Crystal  System  Method  Remark  Result
(111) face of TiN with a full O adlayer, one-third H-capped, occupying the positions of the missing next N layer  surface O atom (bonded to 3 Ti; accepting an H bond from N; 0.1 Å below the adsorbate-free surface's top heavy atom) beside reacted trimethyl(pyrrolidino)silane (turned into C7H18NSi (with H from the slab, with no bond to the surface)), at a coverage of 1.08/nm²  PBEsol ΔSCF on r2SCAN+rVV10 geometries  its lab check passed, but had no case like this; an idealized termination; other products may be lower; the hole is probably overscreened in this small cell  core-level O 1s binding energy (from the Fermi level, calibrated to one measured line) 530.53 eV
isolated slab of 6 cation layers cut parallel to the (100) plane of β-Ga2O3 (space group C2/m)  lattice allowed to relax in the film plane, areas evaluated as cut, nothing adsorbed, axes of the 12.2 × 3.0 × 5.8 Å cell  r2SCAN+rVV10  not checked against measurements  surface energy (mean of both faces) 0.86 J/m²; energy relative to the bulk β (C2/m) phase 157.5 meV per cation; magnitude of the difference between its faces' vacuum levels 0.00 eV